Computed values

- Ag5NiSn2 (R3m), on the lattice of Cu5NiSn2: DFT (LDA) N(E) within ~0.2 eV of EF 0.265 states/eV per atom
- Zn2PbAs3 (Cm): MVS N(E) within ~0.2 eV of EF 0.400 states/eV per atom
- MgIrRhAl (F-43m), +2% biaxial strain in the (001) plane: DFT (LDA) N(E) within ~0.2 eV of EF 0.271 states/eV per atom, average band velocity magnitude at EF 9.083 10⁵ m/s, E(ε) − E(0) 11.91 meV atom⁻¹, avg. in-plane stress (+ = tension) 6.923 GPa
- VNi3Se4 (P-42m), -1% biaxial strain in the (001) plane: MS0 N(E) within ~0.2 eV of EF 1.004 states/eV per atom